Calculated properties

Within HSE06, ordered Ga0.2Al0.8As0.4Sb0.6 (Cm, #8) is found to have a median optical excitation energy of 4.445 eV.
Within PBEsol, the neutral V(Se) defect (site 2 of 3) in ordered Cd0.8Hg0.2S0.4Se0.6 (P1, #1) (30-atom simulation cell, with respect to the elemental phases) is found to have an E_f of 2.13 eV.
Al3B3N3Sb2P (P31m, #157) was studied in PBEsol, where its ΔH_f equals -0.41 eV/atom.
The Mg(Ti) defect in Pt7Ti (C2/m, #12) (on 1 of 4 sublattice sites) was studied in SOGGA11 (remark: doubtful: it includes the strain energy of another functional's geometry), where its substitution energy equals 1.12 eV.
Pd2HfSi2 (I4/mmm, #139) was studied in r2SCAN, where its mean density of states in a window of roughly ±0.4 eV centred on E_F equals 0.440 states/eV per atom.
Within HSE06, BeCuGaSe3 (Cm) is found to have a volume per atom of 20.3 Å^3/atom.
Within BEEF-vdW, Ga2Zn2AuMg11 (P1, #1) (far configuration) (remark: doubtful: it includes the strain energy of another functional's geometry) is found to have a pair interaction energy (negative = attractive) of -0.084 eV.
The (100) surface of GeS2 (Fdd2) (9.2 Å film) was studied in BEEF-vdW, where its valence band maximum below the vacuum level equals 5.99 eV.
Within PBEsol, the Sn(Pb) defect (next to 2 S and 4 Se) in Pb7S2Se2Te3 (P-1, #2) (on 1 of 14 sublattice sites) is found to have a calculated largest spacing between adjacent energy levels near the Fermi level of 0.310 eV and a calculated energy gap between occupied and unoccupied states of 0.310 eV.
The In(B) defect in CdB2GeO6 (R-3, #148) (on 1 of 8 sublattice sites) was studied in vdW-DF-cx (remark: doubtful: it includes the strain energy of another functional's geometry), where its substitution energy equals 4.64 eV.
Bi2GaIn8 (Immm, #71) was studied in vdW-DF3-opt1 (remark: doubtful: it includes the strain energy of another functional's geometry), where its ΔH_f equals 0.03 eV/atom.
Mo2As3 (C2/m, #12) was studied in MS-PBEl, where its mean density of states in a window of roughly ±0.4 eV centred on E_F equals 0.417 states/eV per atom.